{"formula": "cotunnite-type SnCl2", "sg": "Pnma", "case": "Al substituting for Sn, 25% Al", "xc": "MS2", "net μ_spin per cell [Bohr magnetons]": 1, "largest atomic spin magnetic moment [Bohr magnetons]": 0.282}
{"formula": "zincblende InP", "sg": "F-43m, No. 216", "case": "point defect H(i)^0, 32-atom supercell", "xc": "PBE", "remark": "doubtful", "net μ_spin per cell [Bohr magnetons]": 0.185, "largest atomic spin magnetic moment [Bohr magnetons]": 0.021}
{"formula": "AlGaInN3", "sg": "P3m1, No. 156", "case": "point defect Pb(Al) (site 1 of 2), 1 in every 6 substituted", "xc": "PBEsol0", "remark": "doubtful", "net μ_spin per cell [Bohr magnetons]": 0.500, "largest atomic spin magnetic moment [Bohr magnetons]": 0.108}
{"formula": "ordered In0.5Al0.5N", "sg": "Cm, No. 8", "case": "point defect V(In)^0 (site 1 of 3), 36-atom supercell", "xc": "PBE+D3(BJ)", "net μ_spin per cell [Bohr magnetons]": 3, "largest atomic spin magnetic moment [Bohr magnetons]": 0.725}
{"formula": "HfZn2O4", "sg": "I4_1/amd, No. 141", "case": "point defect P(O), 1 in every 16 substituted", "xc": "r²SCAN", "remark": "doubtful", "net μ_spin per cell [Bohr magnetons]": 0.334, "largest atomic spin magnetic moment [Bohr magnetons]": 0.103}
{"formula": "Mg2Zn2S3Se", "sg": "P3m1", "case": "Sb substituting for S (next to 1 Mg and 3 Zn), under +1.6% of biaxial strain in the (0001) plane (on the ordered crystal's own axes), 8.33% Sb", "xc": "r²SCAN", "remark": "doubtful: the moment doesn't fit the electron count, so bands are partly filled on this k-mesh", "net μ_spin per cell [Bohr magnetons]": 0.781, "largest atomic spin magnetic moment [Bohr magnetons]": 0.208}
{"formula": "CdCl2", "case": "point defect V(Cd)^0 in a sheet, 36-atom supercell", "xc": "WC", "net μ_spin per cell [Bohr magnetons]": 2, "largest atomic spin magnetic moment [Bohr magnetons]": 0.249}
{"formula": "C40 CrSi2", "case": "point defect Re(Cr), 1 in every 9 substituted", "xc": "PBEsol", "remark": "doubtful: the moment doesn't fit the electron count, so bands are partly filled on this k-mesh", "net μ_spin per cell [Bohr magnetons]": 0.842, "largest atomic spin magnetic moment [Bohr magnetons]": 0.200}
{"formula": "SiO2", "sg": "P1, No. 1", "case": "point defect N(O) (site 5 of 8), 6.25% N doping", "xc": "PBEsol+D3(BJ)", "net μ_spin per cell [Bohr magnetons]": 1, "largest atomic spin magnetic moment [Bohr magnetons]": 0.276}
{"formula": "GeC3O8", "sg": "C2, No. 5", "case": "point defect B(C) (site 2 of 2), 1 in every 6 substituted", "xc": "LDA", "net μ_spin per cell [Bohr magnetons]": 0.984, "largest atomic spin magnetic moment [Bohr magnetons]": 0.148}
{"formula": "ZrSiC2", "sg": "P3m1, No. 156", "case": "point defect As(C) (site 6 of 6), 1 in every 18 substituted", "xc": "TPSS", "remark": "doubtful: the moment doesn't fit the electron count, so bands are partly filled on this k-mesh", "net μ_spin per cell [Bohr magnetons]": 0.622, "largest atomic spin magnetic moment [Bohr magnetons]": 0.104}
{"formula": "Zn4Hg4S7Se", "sg": "P3m1, No. 156", "case": "point defect Bi(S) (site 4 of 7), 4.76% Bi doping", "xc": "PBE", "remark": "doubtful: the moment doesn't fit the electron count, so bands are partly filled on this k-mesh", "net μ_spin per cell [Bohr magnetons]": 0.778, "largest atomic spin magnetic moment [Bohr magnetons]": 0.113}
{"formula": "AlN", "sg": "F-43m", "case": "Se substituting for N, 1 in 27", "xc": "PBEsol", "remark": "doubtful", "net μ_spin per cell [Bohr magnetons]": 0.333, "largest atomic spin magnetic moment [Bohr magnetons]": 0.002}
{"formula": "AlGa2InO6", "sg": "R3, No. 146", "case": "point defect Pb(In), 1 in every 4 substituted", "xc": "PBEsol", "net μ_spin per cell [Bohr magnetons]": 0.925, "largest atomic spin magnetic moment [Bohr magnetons]": 0.225}
{"formula": "InZnScO4", "sg": "R3m, No. 160", "case": "point defect Ti(Sc), 1 in every 4 substituted", "xc": "LDA", "remark": "doubtful", "net μ_spin per cell [Bohr magnetons]": 0.249, "largest atomic spin magnetic moment [Bohr magnetons]": 0.092}
{"formula": "2H-MoS2", "case": "point defect V(Mo)^0, biaxial ε∥ = +2.4% on (0001), 24 atoms/cell", "xc": "LDA", "remark": "doubtful: the moment doesn't fit the electron count, so bands are partly filled on this k-mesh", "net μ_spin per cell [Bohr magnetons]": 1.209, "largest atomic spin magnetic moment [Bohr magnetons]": 0.185}
{"formula": "Cd3ZnS2Se2", "sg": "R3m", "case": "Cl substituting for S (next to 4 Cd), 25% Cl", "xc": "PBEsol+D3", "remark": "doubtful", "net μ_spin per cell [Bohr magnetons]": 0.183, "largest atomic spin magnetic moment [Bohr magnetons]": 0.088}
{"formula": "AlInPAs", "sg": "P3m1, No. 156", "case": "point defect Fe(Al), 1 in every 9 substituted", "xc": "optB88-vdW", "remark": "doubtful: the moment doesn't fit the electron count, so bands are partly filled on this k-mesh", "net μ_spin per cell [Bohr magnetons]": 4.448, "largest atomic spin magnetic moment [Bohr magnetons]": 3.225}
{"formula": "In5P2AsSb2", "sg": "Cm, No. 8", "case": "point defect V(In)^0 (next to 1 P and 3 Sb), 30-atom supercell", "xc": "LDA", "remark": "doubtful", "net μ_spin per cell [Bohr magnetons]": 0.459, "largest atomic spin magnetic moment [Bohr magnetons]": 0.080}
{"formula": "B3 ZrC", "case": "point defect Zr(i)^0, 32-atom supercell", "xc": "PBEsol", "remark": "doubtful: the moment doesn't fit the electron count, so bands are partly filled on this k-mesh", "net μ_spin per cell [Bohr magnetons]": 1.762, "largest atomic spin magnetic moment [Bohr magnetons]": 0.230}
{"formula": "PdKCsBr4", "sg": "Pmmm, No. 47", "case": "point defect V(K)^0, 28-atom supercell", "xc": "PBE", "net μ_spin per cell [Bohr magnetons]": 0.989, "largest atomic spin magnetic moment [Bohr magnetons]": 0.116}
{"formula": "GeO2", "sg": "P43212", "case": "neutral Ge vacancy, 24-atom cell", "xc": "PBEsol+D3", "net μ_spin per cell [Bohr magnetons]": 4, "largest atomic spin magnetic moment [Bohr magnetons]": 0.952}
{"formula": "GaAlPAs", "sg": "P3m1", "case": "neutral As interstitial, 36-atom cell", "xc": "AM05", "remark": "doubtful", "net μ_spin per cell [Bohr magnetons]": 0.116, "largest atomic spin magnetic moment [Bohr magnetons]": 0.039}
{"formula": "MoWSe2Te2", "sg": "P3m1, No. 156", "case": "point defect Bi(Te) (next to 3 W), 1 in every 8 substituted", "xc": "LDA", "remark": "doubtful", "net μ_spin per cell [Bohr magnetons]": 0.001, "largest atomic spin magnetic moment [Bohr magnetons]": 0.000}
{"formula": "CoCuAl2", "sg": "P4/mmm", "case": "neutral Cu-on-Co antisite, 32-atom cell", "xc": "PBEsol", "remark": "doubtful", "net μ_spin per cell [Bohr magnetons]": 0.013}
{"formula": "ordered Ge1.5Si1.5N4", "sg": "R3, No. 146", "case": "point defect V(Ge)^0, 28-atom supercell", "xc": "PBE", "net μ_spin per cell [Bohr magnetons]": 4, "largest atomic spin magnetic moment [Bohr magnetons]": 0.268}
{"formula": "Pb3GeSi3C5", "sg": "P3m1, No. 156", "case": "point defect V(Si)^0 (site 3 of 3), 36-atom supercell", "xc": "LDA", "net μ_spin per cell [Bohr magnetons]": 0.000, "largest atomic spin magnetic moment [Bohr magnetons]": 0.000}
{"formula": "GeSi2N4", "sg": "Pm", "case": "neutral N vacancy (site 6 of 8), 28-atom cell", "xc": "PBEsol", "remark": "doubtful", "net μ_spin per cell [Bohr magnetons]": 0.402, "largest atomic spin magnetic moment [Bohr magnetons]": 0.039}
{"formula": "Li3Cl2Br", "sg": "P3m1, No. 156", "case": "point defect Se(Br) (site 2 of 2), 1 in every 8 substituted", "xc": "LDA", "net μ_spin per cell [Bohr magnetons]": 1, "largest atomic spin magnetic moment [Bohr magnetons]": 0.459}
{"formula": "SrLaGaO4", "sg": "I4mm", "case": "Pb substituting for Ga, 1 in 5", "xc": "PBEsol+D3", "net μ_spin per cell [Bohr magnetons]": 1, "largest atomic spin magnetic moment [Bohr magnetons]": 0.231}
{"formula": "ZrHfO3S", "sg": "Pmm2, No. 25", "case": "point defect Zr(i)^0, 24-atom supercell", "xc": "PBE", "net μ_spin per cell [Bohr magnetons]": 0.024, "largest atomic spin magnetic moment [Bohr magnetons]": 0.008}
{"formula": "corundum-type In2O3", "case": "point defect Zn(In), 1 in every 12 substituted", "xc": "PBEsol", "net μ_spin per cell [Bohr magnetons]": 1, "largest atomic spin magnetic moment [Bohr magnetons]": 0.125}